## FeB-type TiSi (Pnma), (001) surface, 10.0 Å film
DFT-PBE results
WF: 4.1 eV

## Hf2ZrW3N6 (P-6)
PET-OMat-S (machine-learned potential) results
volume per atom: 12 Å^3/atom

## half-Heusler ScNiSb, Sc_Ni^0, 24-atom cell, from the pure elements
DFT (LDA) results
energy of formation: 4.5 eV

## HfTiAg (I4mm), (100) surface, 6.1 Å film
DFT-PBEsol results
specific surface energy: 1.9 J m⁻²

## Ti3Co3GeSi2 (P-6), Sb substituting for Si (next to 3 Co and 6 Ti), 1 in 6
DFT-PBEsol results
D(E) averaged from about 0.4 eV below to about 0.4 eV above E_F: 0.782 states/eV per atom

## GaY2N3 (P3m1), neutral Y vacancy (site 1 of 4), 36-atom cell, from the pure elements
DFT (LDA) results
remark: doubtful: it includes the strain energy of another functional's geometry
energy of formation: 10.5 eV

## β-cupric pyrophosphate, (110) facet, 15.6 Å film
DFT-PBE results
remark: doubtful
specific surface energy: 0.3 J m⁻²

## β-trisilicon tetranitride, (0001) facet, 5.9 Å film
DFT-PBEsol results
electron affinity χ: 3.7 eV
experimental value: Si3N4 (amorphous): electron affinity = 2.1 eV